First-principles data

With r2SCAN+rVV10, we obtain for tetragonal CsRbK2OI2 in #107 a NN K–O separation of 2.68 Å, a NN Rb–O separation of 2.68 Å, a NN Cs–O separation of 2.76 Å and a NN K–I separation of 3.64 Å. Calculations on Ni2NbSn in Fm-3m with r2SCAN meta-GGA yield a NN Ni–Nb separation of 2.66 Å and a NN Ni–Sn separation of 2.66 Å. With r2SCAN+rVV10, we obtain for tetragonal Ba7InBi2O2 in #139 a NN Ba–O separation of 2.67 Å, a NN Ba–Bi separation of 3.55 Å and a NN Ba–In separation of 3.78 Å. Calculations on K5CuO2S in P4/mmm with r2SCAN+rVV10 yield a NN Cu–O separation of 1.78 Å, a NN K–O separation of 2.57 Å and a NN K–S separation of 3.38 Å. With r2SCAN meta-GGA, we obtain for monoclinic FeCo4Ga in #12 a first-neighbor distance r(Co–Co) of 2.38 Å, a NN Fe–Co separation of 2.46 Å and a NN Co–Ga separation of 2.49 Å. With r2SCAN meta-GGA, we obtain for orthorhombic ordered Ba0.5Ca0.5Cu5 in #47 a first-neighbor distance r(Cu–Cu) of 2.45 Å, a NN Ca–Cu separation of 2.90 Å and a NN Ba–Cu separation of 3.07 Å. Calculations on MnRhAl2 in P4/mmm with r2SCAN meta-GGA yield a NN Mn–Al separation of 2.61 Å and a NN Rh–Al separation of 2.61 Å. Calculations on CsMgScBr6 in P312 with r2SCAN+rVV10 yield a NN Sc–Br separation of 2.65 Å, a NN Mg–Br separation of 2.67 Å and a NN Cs–Br separation of 3.56 Å. With r2SCAN meta-GGA, we obtain for monoclinic LiEuYS3 in #12 a NN Li–S separation of 2.47 Å, a NN Y–S separation of 2.71 Å and a NN Eu–S separation of 2.94 Å. With r2SCAN meta-GGA, we obtain for tetragonal CrRh5Pd2 in #139 a NN Cr–Rh separation of 2.64 Å, a first-neighbor distance r(Rh–Rh) of 2.64 Å and a first-neighbor distance r(Pd–Pd) of 2.69 Å. Calculations on tetragonal CaCu2F12 in #115 with r2SCAN+rVV10 yield a NN Cu–F separation of 1.74 Å and a NN Ca–F separation of 2.45 Å. With r2SCAN meta-GGA, we obtain for LaRhIr2Al4 in R-3m a NN Rh–Al separation of 2.46 Å, a NN Ir–Al separation of 2.53 Å and a NN La–Al separation of 3.19 Å. With r2SCAN meta-GGA, we obtain for orthorhombic CaAu10Ga2 in #69 a NN Au–Ga separation of 2.68 Å, a first-neighbor distance r(Au–Au) of 2.79 Å and a NN Ca–Au separation of 3.04 Å. With r2SCAN meta-GGA, we obtain for orthorhombic TiNiRhPt in #47 a NN Ni–Pt separation of 2.63 Å and a NN Ti–Rh separation of 2.63 Å. Calculations on cubic RbMg4Mn6O15 in #229 with r2SCAN+U yield a NN Mn–O separation of 1.92 Å, a NN Mg–O separation of 2.09 Å and a NN Rb–O separation of 3.16 Å. Calculations on orthorhombic Rh6Zn5In in #71 with r2SCAN meta-GGA yield a NN Rh–Zn separation of 2.58 Å and a NN Rh–In separation of 2.66 Å. Calculations on tetragonal Li2TlInTe4 in #82 with r2SCAN+rVV10 yield a NN Li–Te separation of 2.74 Å, a NN In–Te separation of 2.80 Å and a NN Tl–Te separation of 2.86 Å. Calculations on monoclinic K2Nd2US6 in #12 with r2SCAN+rVV10 yield a NN U–S separation of 2.71 Å, a NN Nd–S separation of 2.83 Å and a NN K–S separation of 3.21 Å. Calculations on tetragonal Ca4PtAg3 in #123 with r2SCAN meta-GGA yield a NN Ca–Pt separation of 3.03 Å and a NN Ca–Ag separation of 3.17 Å. With r2SCAN+rVV10, we obtain for monoclinic Ag2IrBr4F2 in #12 a NN Ir–F separation of 1.94 Å, a NN Ir–Br separation of 2.46 Å and a NN Ag–F separation of 2.64 Å. Calculations on Y2ZrZn3 in P-3m1 with r2SCAN meta-GGA yield a NN Y–Zn separation of 2.95 Å and a NN Zr–Zn separation of 3.01 Å. With r2SCAN meta-GGA, we obtain for Nb8Sn2Ge in C2/m a first-neighbor distance r(Nb–Nb) of 2.70 Å, a NN Nb–Ge separation of 2.74 Å and a NN Nb–Sn separation of 2.86 Å. Calculations on hexagonal Cs3TaF8 in #186 with r2SCAN meta-GGA yield a NN Ta–F separation of 1.96 Å and a NN Cs–F separation of 3.00 Å. With r2SCAN+rVV10, we obtain for orthorhombic GeTeSe in #25 a NN Ge–Se separation of 2.41 Å and a NN Ge–Te separation of 2.61 Å. Calculations on C10H15N3O5 in P21 with r2SCAN+rVV10 yield a NN H–O separation of 0.98 Å, a NN H–N separation of 1.01 Å, a NN C–H separation of 1.08 Å, a NN C–O separation of 1.25 Å, a NN C–N separation of 1.33 Å and a first-neighbor distance r(C–C) of 1.36 Å. With r2SCAN meta-GGA, we obtain for tetragonal TaV2Ru3 in #123 a NN V–Ru separation of 2.49 Å and a NN Ta–Ru separation of 2.87 Å. Calculations on Ni4CuSn in C2/m with r2SCAN meta-GGA yield a first-neighbor distance r(Ni–Ni) of 2.47 Å, a NN Ni–Cu separation of 2.51 Å and a NN Ni–Sn separation of 2.57 Å. Calculations on monoclinic Y3Ag4In2 in #12 with r2SCAN meta-GGA yield a first-neighbor distance r(Ag–Ag) of 2.75 Å, a NN Ag–In separation of 2.75 Å and a NN Y–Ag separation of 3.09 Å. With r2SCAN meta-GGA, we obtain for monoclinic Rb2LaPrO4 in #10 a NN Pr–O separation of 2.45 Å, a NN La–O separation of 2.46 Å and a NN Rb–O separation of 2.97 Å. Calculations on rhombohedral ordered CdTe0.5Se0.5 in #160 with r2SCAN+rVV10 yield a NN Cd–Se separation of 2.64 Å and a NN Cd–Te separation of 2.78 Å. With r2SCAN meta-GGA, we obtain for ZrCuGeSb in P4/nmm a NN Cu–Sb separation of 2.64 Å, a first-neighbor distance r(Ge–Ge) of 2.74 Å and a NN Zr–Ge separation of 2.89 Å. Calculations on monoclinic MnCrF4 in #14 with r2SCAN+U yield a NN Cr–F separation of 1.96 Å and a NN Mn–F separation of 2.07 Å.